{"formula": "H/RuAl(110) with 16.0 H atoms nm⁻² adsorbed on the originally clean surface", "case": "reaction 1/2 H2(g) → H(surface), 1.00 nm² cell", "xc": "rev-vdW-DF2//r2SCAN+rVV10", "remark": "r2SCAN+rVV10 missed its lab check; r2SCAN+rVV10's magnetism here may be an artefact", "mean ΔE_rxn from zero up to this coverage [eV]": -0.53, "average ΔE of reaction over the coverage range from 12.0 per nm² to the present coverage [eV]": -0.35}